When rutile GeO2 (P42/mnm) with Ta on 2.08% of the Ge sites (7.5×10²⁰ cm⁻³) (periodic array of neutral dopants, at the undoped r2SCAN lattice, no spin-orbit coupling) is calculated with r2SCAN (remark: not checked against measurements; dopant states pin the Fermi level, so the carrier count is an estimate), the share of the conduction band edge on Ta is 0.6 % and the spin splitting of the conduction band edge (minority minus majority) is 0.009 eV.